DFT results

r²SCAN run on Y-Ti-Pd compound YTi2Pd8 (#12) finished: Im ε_inter at ħω = 3 eV = 20, Im ε_inter at ħω = 5 eV = 8.2
r²SCAN run on Hf-Zn-Sn compound Hf6ZnSn2 (#189) finished: Im ε_inter at ħω = 0.5 eV = 42, Im ε_inter at ħω = 0.75 eV = 26, Im ε_inter at ħω = 1 eV = 20, Im ε_inter at ħω = 1.25 eV = 19, Im ε_inter at ħω = 1.5 eV = 21, Im ε_inter at ħω = 2 eV = 23
r²SCAN run on barium rhodium arsenide (BaRh6As4) (#187) finished: Im ε_inter at ħω = 0.5 eV = 53, Im ε_inter at ħω = 0.75 eV = 28, Im ε_inter at ħω = 1 eV = 22, Im ε_inter at ħω = 1.25 eV = 19, Im ε_inter at ħω = 1.5 eV = 27, Im ε_inter at ħω = 2 eV = 22
r²SCAN run on W-Pd-Au compound WPd5Au4 (#123) finished: Im ε_inter at ħω = 0.5 eV = 76, Im ε_inter at ħω = 0.75 eV = 65, Im ε_inter at ħω = 1 eV = 44, Im ε_inter at ħω = 1.25 eV = 33, Im ε_inter at ħω = 1.5 eV = 26, Im ε_inter at ħω = 2 eV = 17
r²SCAN run on tantalum selenide (Ta3Se4) (#176) finished: Im ε_inter at ħω = 3 eV = 10, Im ε_inter at ħω = 5 eV = 11
r²SCAN run on nickel zinc phosphide (Ni10ZnP3) (#164) finished: Im ε_inter at ħω = 3 eV = 11, Im ε_inter at ħω = 5 eV = 6.5
r²SCAN run on Ta-Nb-Rh compound Ta4Nb5Rh2 (#12) finished: Im ε_inter at ħω = 0.5 eV = 125, Im ε_inter at ħω = 0.75 eV = 90, Im ε_inter at ħω = 1 eV = 65, Im ε_inter at ħω = 1.25 eV = 51, Im ε_inter at ħω = 1.5 eV = 40, Im ε_inter at ħω = 2 eV = 29
r²SCAN run on indium aluminum oxide (InAlO2) (#166) finished: Im ε_inter at ħω = 3 eV = 12, Im ε_inter at ħω = 5 eV = 3.8
r²SCAN run on Sr-Ag-Bi compound SrAg9Bi2 (#166) finished: Im ε_inter at ħω = 3 eV = 10, Im ε_inter at ħω = 5 eV = 4.4
r²SCAN+rVV10 run on barium gallium bismuth arsenide (Ba2GaBiAs) (#11) finished: Im ε_inter at ħω = 3 eV = 9.3, Im ε_inter at ħω = 5 eV = 7.1
r²SCAN run on Pt-Au-Zn compound PtAu2Zn3 (#123) finished: Im ε_inter at ħω = 0.5 eV = 105, Im ε_inter at ħω = 0.75 eV = 46, Im ε_inter at ħω = 1 eV = 22, Im ε_inter at ħω = 1.25 eV = 16, Im ε_inter at ħω = 1.5 eV = 8.3, Im ε_inter at ħω = 2 eV = 5.7
r²SCAN run on La2ScAu3Al4 (P-4m2) finished: Im ε_inter at ħω = 0.5 eV = 57, Im ε_inter at ħω = 0.75 eV = 32, Im ε_inter at ħω = 1 eV = 31, Im ε_inter at ħω = 1.25 eV = 32, Im ε_inter at ħω = 1.5 eV = 22, Im ε_inter at ħω = 2 eV = 16
r²SCAN run on Y-Pd-Au compound YPd2Au3 (#44) finished: Im ε_inter at ħω = 0.5 eV = 20, Im ε_inter at ħω = 0.75 eV = 28, Im ε_inter at ħω = 1 eV = 42, Im ε_inter at ħω = 1.25 eV = 48, Im ε_inter at ħω = 1.5 eV = 34, Im ε_inter at ħω = 2 eV = 23
r²SCAN+rVV10 run on La4As2TeSe (P2/m) finished: Im ε_inter at ħω = 3 eV = 5.0, Im ε_inter at ħω = 5 eV = 8.1
r²SCAN run on L12 TaIr3 (Pm-3m) finished: Im ε_inter at ħω = 3 eV = 41, Im ε_inter at ħω = 5 eV = 16
r²SCAN run on magnesium rhodium palladium germanide (MgRhPdGe) (#216) finished: Im ε_inter at ħω = 3 eV = 9.6, Im ε_inter at ħω = 5 eV = 7.8
r²SCAN run on Y-Mg-Cu compound Y4MgCu3 (#47) finished: Im ε_inter at ħω = 3 eV = 8.2, Im ε_inter at ħω = 5 eV = 6.6
r²SCAN run on TiV3W2 (P-3m1) finished: Im ε_inter at ħω = 3 eV = 24, Im ε_inter at ħω = 5 eV = 15
r²SCAN run on palladium copper telluride (Pd6CuTe) (#12) finished: Im ε_inter at ħω = 0.5 eV = 93, Im ε_inter at ħω = 0.75 eV = 72, Im ε_inter at ħω = 1 eV = 51, Im ε_inter at ħω = 1.25 eV = 40, Im ε_inter at ħω = 1.5 eV = 30, Im ε_inter at ħω = 2 eV = 20
r²SCAN run on Ge2 In3 Rh1 Sc2 Y1 (#38) finished: Im ε_inter at ħω = 3 eV = 19, Im ε_inter at ħω = 5 eV = 8.7
r²SCAN run on lanthanum nickel gold silicide (La2Ni4AuSi3) (#115) finished: Im ε_inter at ħω = 3 eV = 9.7, Im ε_inter at ħω = 5 eV = 8.3
r²SCAN+rVV10 run on SnSbTe4 (C2/m) finished: Im ε_inter at ħω = 0.5 eV = 54, Im ε_inter at ħω = 0.75 eV = 56, Im ε_inter at ħω = 1 eV = 36, Im ε_inter at ħω = 1.25 eV = 32, Im ε_inter at ħω = 1.5 eV = 20, Im ε_inter at ħω = 2 eV = 13
r²SCAN run on As4 Ge1 Y5 (#87) finished: Im ε_inter at ħω = 0.5 eV = 22, Im ε_inter at ħω = 0.75 eV = 15, Im ε_inter at ħω = 1 eV = 14, Im ε_inter at ħω = 1.25 eV = 13, Im ε_inter at ħω = 1.5 eV = 11, Im ε_inter at ħω = 2 eV = 7.8
r²SCAN run on Hf-Ni-Be-Al compound Hf3NiBe2Al3 (#189) finished: Im ε_inter at ħω = 0.5 eV = 27, Im ε_inter at ħω = 0.75 eV = 22, Im ε_inter at ħω = 1 eV = 20, Im ε_inter at ħω = 1.25 eV = 29, Im ε_inter at ħω = 1.5 eV = 30, Im ε_inter at ħω = 2 eV = 27
r²SCAN+rVV10 run on Sb1 Se2 (#164) finished: Im ε_inter at ħω = 0.5 eV = 0.00, Im ε_inter at ħω = 0.75 eV = 0.00, Im ε_inter at ħω = 1 eV = 0.48, Im ε_inter at ħω = 1.25 eV = 3.9, Im ε_inter at ħω = 1.5 eV = 11, Im ε_inter at ħω = 2 eV = 4.5
r²SCAN run on Hf-Ga-Al compound Hf4Ga3Al (#25) finished: Im ε_inter at ħω = 0.5 eV = 26, Im ε_inter at ħω = 0.75 eV = 27, Im ε_inter at ħω = 1 eV = 25, Im ε_inter at ħω = 1.25 eV = 22, Im ε_inter at ħω = 1.5 eV = 18, Im ε_inter at ħω = 2 eV = 13
r²SCAN run on YRuSi (Pnma) finished: Im ε_inter at ħω = 0.5 eV = 43, Im ε_inter at ħω = 0.75 eV = 30, Im ε_inter at ħω = 1 eV = 24, Im ε_inter at ħω = 1.25 eV = 23, Im ε_inter at ħω = 1.5 eV = 19, Im ε_inter at ħω = 2 eV = 18
r²SCAN run on Chevrel-phase SnMo6Se8 finished: Im ε_inter at ħω = 0.5 eV = 9.8, Im ε_inter at ħω = 0.75 eV = 9.8, Im ε_inter at ħω = 1 eV = 5.0, Im ε_inter at ħω = 1.25 eV = 4.5, Im ε_inter at ħω = 1.5 eV = 12, Im ε_inter at ħω = 2 eV = 12
r²SCAN run on strontium rhodium iridium nitride (Sr2RhIrN2) (#47) finished: Im ε_inter at ħω = 0.5 eV = 22, Im ε_inter at ħω = 0.75 eV = 16, Im ε_inter at ħω = 1 eV = 9.0, Im ε_inter at ħω = 1.25 eV = 6.9, Im ε_inter at ħω = 1.5 eV = 6.9, Im ε_inter at ħω = 2 eV = 4.0
r²SCAN run on Ta-Zn-Ga compound TaZnGa2 (#123) finished: Im ε_inter at ħω = 3 eV = 14, Im ε_inter at ħω = 5 eV = 15
r²SCAN run on gallium aluminum silicide (GaAl14Si) (#38) finished: Im ε_inter at ħω = 0.5 eV = 241, Im ε_inter at ħω = 0.75 eV = 161, Im ε_inter at ħω = 1 eV = 98, Im ε_inter at ħω = 1.25 eV = 70, Im ε_inter at ħω = 1.5 eV = 49, Im ε_inter at ħω = 2 eV = 21
r²SCAN run on Ti-Cr-Rh-Zn compound TiCrRhZn (#216) finished: Im ε_inter at ħω = 3 eV = 21, Im ε_inter at ħω = 5 eV = 7.8